Computed values

gaseous NiCl2(tmeda), name: dichloro(tetramethylethylenediamine)nickel by ωB97M-V//ωB97X-D3(BJ) => Ni 3d weight in the excess-electron MO of the rearranged anion 91 %, Cl 3p weight in the excess-electron MO of the rearranged anion 8 %, RMS orbital radius r_rms of the additional electron in the rearranged negative ion 1.1 Å